Simulation summary

Formula	System	Theory	Remark	Result
Pca2_1 HfO$_2$ (101) slab in vacuum (8 cation layers)	P along [001], double-sided H$_2$O adsorption (4 per face) with 1 H⁺ removed at P+ and re-adsorbed at P−, all per 36 Å² cell	LDA on r2SCAN+rVV10 geometries	not checked against measurements	specific surface energy (mean of both faces, relative to the crystal and free H2O at 0 K) -0.99 J/m2; E$_{rel}$ w.r.t. monoclinic P21/c bulk and H$_2$O(g) at 0 K -234.1 meV per cation; energy of the uncleaved crystal above the bulk monoclinic phase (space group P21/c) 48.6 meV per cation; reaction energy per cell of the bare film taking up H$_2$O (negative when exothermic) -14.546 eV
unsupported 6-cation-layer Hf$_{0.5}$Zr$_{0.5}$O$_2$ (010) slab cleaved from the monoclinic P21/c phase	Hf and Zr ordered on alternate planes, bare 2×1 slab	HSE06 on r2SCAN+rVV10 geometries	not checked against measurements	specific surface energy (mean of both faces) 1.35 J/m2; E − E(bulk monoclinic P21/c) 374.4 meV per cation; vacuum-level difference ΔE$_{vac}$ between the two sides (absolute value) 0.02 eV
unsupported 5-cation-layer ZrO$_2$ (111) slab cleaved from the monoclinic P21/c phase	surface excess of 1 O per 49 Å² on each side, as peroxo species	PBEsol on r2SCAN+rVV10 geometries	not checked against measurements	specific surface energy (mean of both faces, relative to the crystal and free O2 at 0 K) 1.33 J/m2; E$_{rel}$ w.r.t. monoclinic P21/c bulk and O$_2$(g) at 0 K 410.8 meV per cation; adsorption energy per O atom as peroxide, relative to the bare film and O$_2$ (negative if favorable) 0.152 eV; vacuum-level difference ΔE$_{vac}$ between the two sides (absolute value) 0.00 eV